Compound, Case, Method, Remark, Result
V_N near the interfaces of Si3N4 on polar-terminated Al0.25Ga0.75N, "0.8 Å into the Al0.25Ga0.75N from interface 2 (N-face (000-1) Al0.25Ga0.75N against Si3N4), site bonded to 3 Ga + 1 Si", TASK, one site in one model; the same calculation in HSE06 missed its lab check, (+3/+1) charge transition level above the VBM of Al0.25Ga0.75N 0.23 eV; (+1/0) charge transition level above the VBM of Al0.25Ga0.75N 2.50 eV; (0/-1) charge transition level above the VBM of Al0.25Ga0.75N 2.65 eV
an O vacancy near the interface of Al2O3 on Al0.25Ga0.75N(0001), "1.1 Å into the amorphous Al2O3 from interface 2, the N face, (000-1), of Al0.25Ga0.75N against Al2O3, at a site bonded to 3 Al", HISS, one site in one model; a nearby site is lower; a lower state of another sort isn't counted; the defect moves or rebonds away from this site; a lower structure may be missing; the same calculation in HSE06 missed its lab check, (+2/0) charge transition level above the VBM of Al0.25Ga0.75N 2.12 eV